Computed values

Mg<sub>2</sub>HgZnSe<sub>4</sub> [No. 121]; r2SCAN+rVV10; minimum energy separation to the next conduction band for states near the CBM: 1.89 eV; effective electron mass m<sub>n</sub>* in the direction of lowest mass: 0.15 m_0; electron effective mass in the heaviest direction: 0.19 m_0; energy separation between the CBM and the opposite-spin conduction band edge: 0.00 eV; vertical energy gap from the conduction band edge to the next band up: 1.96 eV; closest approach in energy of the top valence band to the next lower band around the VBM: 0.00 eV
Zn<sub>2</sub>Be<sub>8</sub>Se<sub>7</sub>S<sub>3</sub> [No. 1]; r2SCAN+rVV10; minimum energy separation to the next conduction band for states near the CBM: 0.07 eV; effective electron mass m<sub>n</sub>* in the direction of lowest mass: 0.34 m_0; electron effective mass in the heaviest direction: 1.11 m_0; energy separation between the CBM and the opposite-spin conduction band edge: 0.00 eV; vertical energy gap from the conduction band edge to the next band up: 0.40 eV; closest approach in energy of the top valence band to the next lower band around the VBM: 0.01 eV
6H-boron nitride; r2SCAN+rVV10; minimum energy separation to the next conduction band for states near the CBM: 0.12 eV; effective electron mass m<sub>n</sub>* in the direction of lowest mass: 0.48 m_0; electron effective mass in the heaviest direction: 1.58 m_0; energy separation between the CBM and the opposite-spin conduction band edge: 0.00 eV; vertical energy gap from the conduction band edge to the next band up: 0.38 eV; closest approach in energy of the top valence band to the next lower band around the VBM: 0.00 eV
silicon(IV) sulfide [No. 15]; r2SCAN+rVV10; minimum energy separation to the next conduction band for states near the CBM: 0.00 eV; effective electron mass m<sub>n</sub>* in the direction of lowest mass: 0.48 m_0; electron effective mass in the heaviest direction: 3.20 m_0; energy separation between the CBM and the opposite-spin conduction band edge: 0.00 eV; vertical energy gap from the conduction band edge to the next band up: 0.12 eV; closest approach in energy of the top valence band to the next lower band around the VBM: 0.11 eV
Ac<sub>3</sub>AgSiSe<sub>7</sub> [No. 173]; r2SCAN+rVV10; minimum energy separation to the next conduction band for states near the CBM: 0.43 eV; effective electron mass m<sub>n</sub>* in the direction of lowest mass: 0.53 m_0; electron effective mass in the heaviest direction: 1.24 m_0; energy separation between the CBM and the opposite-spin conduction band edge: 0.00 eV; vertical energy gap from the conduction band edge to the next band up: 0.66 eV; closest approach in energy of the top valence band to the next lower band around the VBM: 0.00 eV
MgO [Fm-3m]; r2SCAN+rVV10 (remark: or more); minimum energy separation to the next conduction band for states near the CBM: 5.00 eV; vertical energy gap from the conduction band edge to the next band up: 5.00 eV
sodium yttrium sulfide [No. 166]; r2SCAN+rVV10; minimum energy separation to the next conduction band for states near the CBM: 2.69 eV; effective electron mass m<sub>n</sub>* in the direction of lowest mass: 0.50 m_0; electron effective mass in the heaviest direction: 0.70 m_0; energy separation between the CBM and the opposite-spin conduction band edge: 0.00 eV; vertical energy gap from the conduction band edge to the next band up: 3.16 eV; closest approach in energy of the top valence band to the next lower band around the VBM: 0.00 eV
ZnBe<sub>3</sub>Se<sub>4</sub> [No. 121]; r2SCAN+rVV10; minimum energy separation to the next conduction band for states near the CBM: 0.00 eV; effective electron mass m<sub>n</sub>* in the direction of lowest mass: 0.33 m_0; electron effective mass in the heaviest direction: 0.82 m_0; energy separation between the CBM and the opposite-spin conduction band edge: 0.00 eV; vertical energy gap from the conduction band edge to the next band up: 0.74 eV; closest approach in energy of the top valence band to the next lower band around the VBM: 0.00 eV